{"formula": "ScAuF4", "sg": "P4/mmm, No. 123", "xc": "r2SCAN+D3(BJ)-ATM", "formation energy [eV/atom]": -2.85}
{"formula": "ordered LiBa0.5Ca0.5Sb0.25As0.75", "sg": "Cm, No. 8", "xc": "MACE-MPA-0 (machine-learned potential)", "formation energy [eV/atom]": -0.99}
{"formula": "Ga3Al2Bi3Sb2", "sg": "C2, No. 5", "xc": "r2SCAN+D4", "formation energy [eV/atom]": -0.07}
{"formula": "ScTiRe4", "sg": "F-43m, No. 216", "xc": "optB88-vdW", "formation energy [eV/atom]": -0.25}
{"formula": "Sc2Zr2Au", "sg": "I4/mmm, No. 139", "xc": "TM", "remark": "doubtful: it includes the strain energy of another functional's geometry", "formation energy [eV/atom]": -0.27}
{"formula": "thallium bismuth disulfide", "sg": "R3m, No. 160", "xc": "SCAN", "formation energy [eV/atom]": -0.41}
{"formula": "BaCaCu", "sg": "P4/nmm", "xc": "DFT (r2SCAN)", "formation energy [eV/atom]": 0.05}
{"formula": "LuAsO4", "sg": "P4/nbm", "xc": "AM05", "formation energy [eV/atom]": -2.21}
{"formula": "BaSnTe", "sg": "P-6m2, No. 187", "xc": "DFT (LDA)", "remark": "doubtful: it relaxed to a cell whose proportions differ from the given one's by over 8%", "formation energy [eV/atom]": -0.81}
{"formula": "MgYPdAg", "sg": "F-43m, No. 216", "xc": "OFR2", "formation energy [eV/atom]": -0.51}
{"formula": "ordered CsCl0.2I0.8", "sg": "Immm, No. 71", "xc": "SCAN+rVV10", "remark": "doubtful: it includes the strain energy of another functional's geometry", "formation energy [eV/atom]": -1.98}
{"formula": "Ba2Rh", "sg": "Fm-3m, No. 225", "xc": "hybrid DFT (HSE06)", "formation energy [eV/atom]": -0.18}
{"formula": "MoRu2Al", "sg": "P4/mmm, No. 123", "xc": "hybrid DFT (HSE06)", "remark": "doubtful: it includes the strain energy of another functional's geometry", "formation energy [eV/atom]": -0.48}
{"formula": "Rb2PdF2IBr", "sg": "Pm, No. 6", "xc": "r2SCAN+D3(BJ)", "formation energy [eV/atom]": -1.87}
{"formula": "AgGaSe2", "sg": "P-4m2", "xc": "DFT (r2SCAN)", "formation energy [eV/atom]": -0.51, "lab value": "AgGaSe2 (I-42d): formation enthalpy = -0.6203 eV/atom (298 K, EMF)"}
{"formula": "Sc5Te", "sg": "P4/mmm, No. 123", "xc": "DFT (r2SCAN)", "formation energy [eV/atom]": -0.41}
{"formula": "Rb3Cr3Se2S4", "sg": "P1, No. 1", "xc": "DFT-PBEsol", "formation energy [eV/atom]": -0.85}
{"formula": "LiInRuH6", "sg": "P312, No. 149", "xc": "SCAN", "remark": "doubtful: it includes the strain energy of another functional's geometry", "formation energy [eV/atom]": -0.15}
{"formula": "BaMgAg2In2", "sg": "P-3m1", "xc": "optB86b-vdW", "formation energy [eV/atom]": -0.29}
{"formula": "alpha-divanadium pentoxide", "sg": "Pmmn, No. 59", "xc": "r2SCAN+rVV10", "remark": "doubtful: it includes the strain energy of another functional's geometry", "formation energy [eV/atom]": -2.51, "lab value": "formation enthalpy = -1552 kJ/mol (298 K)"}
{"formula": "ordered Al0.75In0.25P0.25As0.25Sb0.5", "sg": "Amm2, No. 38", "xc": "DFT-PBEsol", "formation energy [eV/atom]": -0.21}
{"formula": "Y2Pt3Si", "sg": "R-3m, No. 166", "xc": "PET-OMat-S (machine-learned potential)", "formation energy [eV/atom]": -1.12}
{"formula": "Ru2CoAl3", "sg": "P4/mmm, No. 123", "xc": "MS-PBEl", "formation energy [eV/atom]": -0.68}
{"formula": "ScPd2Cu", "sg": "P4/mmm, No. 123", "xc": "hybrid DFT (HSE06)", "formation energy [eV/atom]": -0.85}
{"formula": "MgZn2SSe2", "sg": "I-4m2, No. 119", "xc": "mBEEF", "formation energy [eV/atom]": -0.99}
{"formula": "Li9NSe3", "sg": "Pm-3m", "xc": "DFT (r2SCAN)", "formation energy [eV/atom]": -1.16}
{"formula": "Ti6CuRu2Zn3", "sg": "Cmmm, No. 65", "xc": "r2SCAN+rVV10", "formation energy [eV/atom]": -0.39}
{"formula": "Sc3PdGa5", "sg": "P-62m, No. 189", "xc": "PET-OMat-S (machine-learned potential)", "formation energy [eV/atom]": -0.71}
{"formula": "PdMgSn", "sg": "F-43m, No. 216", "xc": "DFT-PBEsol", "formation energy [eV/atom]": -0.56}
{"formula": "Fe4Al3Si", "sg": "P4/mmm", "xc": "DFT (LDA)", "remark": "doubtful: it includes the strain energy of another functional's geometry", "formation energy [eV/atom]": -0.55}
{"formula": "Ba2ScTiO6", "sg": "Fm-3m, No. 225", "xc": "DFT (LDA)", "formation energy [eV/atom]": -3.37}
{"formula": "YGaAl2N4", "sg": "Cm, No. 8", "xc": "DFT (LDA)", "remark": "doubtful: it includes the strain energy of another functional's geometry", "formation energy [eV/atom]": -1.36}